[r2SCAN meta-GGA] monoclinic LaCr3 (C2/m): computed band-gap energy = 0.0 eV
[HSE06 hybrid DFT] monoclinic Cs4WS5 (P21/m): computed band-gap energy = 1.3 eV
[r2SCAN+rVV10] rhombohedral Al2MoTe4 (R-3m): computed band-gap energy = 0.1 eV
[r2SCAN meta-GGA] monoclinic NaTaWN4 (Pm): computed band-gap energy = 1.5 eV
[r2SCAN+rVV10] monoclinic PtRh2Se5 (P21/c): computed band-gap energy = 0.0 eV
[HSE06 hybrid DFT] rhombohedral ordered Hg0.5Zn0.5O (R-3m): computed band-gap energy = 2.2 eV
[DD-r2SCANH with spin-orbit coupling] monoclinic OsSbSe (P21/c): computed band-gap energy = 1.4 eV
[r2SCAN meta-GGA] V7Tc7Ni3Al4B14 (Amm2): computed band-gap energy = 0.0 eV
[HSE06 hybrid DFT] monoclinic Cs5Au5HgBi4 (C2/m): computed band-gap energy = 1.2 eV
[HSE06 hybrid DFT] tetragonal SrHfS4 (P42/mmc): computed band-gap energy = 1.0 eV
[HSE06 hybrid DFT] orthorhombic LiPN2 (Pna21): computed band-gap energy = 6.4 eV
[GW (G₀W₀@HSE06)] tetragonal Cs2HgSnO4 (I-4): computed band-gap energy = 3.4 eV